Calculated properties

Compound  Space group  Theory  Electron mean free path λ (300 K) [nm]
YCd$_2$  P6/mmm  phonons alone in PBEsol, at 300 K  5.3
LaNiP  P6$_3$/mmc  phonons alone in PBEsol, at 300 K  7.9
BaAuSi  P6$_3$/mmc  phonons alone in PBEsol, at 300 K  4.1
SrMgPd  P$\bar{6}$2m  phonons alone in PBEsol, at 300 K  18.0
LiLaSb$_2$  I4/mmm  phonons alone in PBEsol, at 300 K  9.4
SrPd2Zn3  P6/mmm  phonons alone in PBEsol, at 300 K  10.7
Pd$_5$PbSi  P4/mmm  phonons alone in PBEsol, at 300 K  27.3
Zr2PbC  P63/mmc  phonons alone in PBEsol, at 300 K  8.4
LaRuSi$_2$  P2$_1$/m  phonons alone in r2SCAN, at 300 K  5.7
LiIr$_3$CuZn  P$\bar{6}$  phonons alone in PBEsol, at 300 K  3.9
SrCo$_2$Al$_9$  P6/mmm  phonons alone in r2SCAN, at 300 K  28.3
LaIrC  P4$_2$/mmc  phonons alone in PBEsol, at 300 K  10.8
YbHg$_2$  P6/mmm  phonons alone in PBEsol, at 300 K  7.1
rock-salt LaTe  Fm-3m  phonons alone in PBEsol, at 300 K  6.1
NaAgAl  Cmcm  phonons alone in PBEsol, at 300 K  15.5
Pd4Be3  I4/mmm  phonons alone in PBEsol, at 300 K  26.3
L12 ThRh$_3$  -  phonons alone in r2SCAN, at 300 K  7.2
Ac$_2$Ni$_2$I  P$\bar{6}$m2  phonons alone in PBEsol, at 300 K  3.9
PtGa  P2$_1$3  phonons alone in PBEsol, at 300 K  10.6
LaMg$_2$As$_2$  P$\bar{3}$m1  phonons alone in PBEsol, at 300 K  5.6
Hf$_2$TcIr  Fm$\bar{3}$m  phonons alone in PBEsol, at 300 K  46.1
CsCd2Sb2  I4/mmm  phonons alone in PBEsol, at 300 K  5.7
KPd$_3$Bi$_4$  P$\bar{3}$m1  phonons alone in PBEsol, at 300 K  6.2
LiRh$_2$Ge  Fm$\bar{3}$m  phonons alone in PBEsol, at 300 K  32.3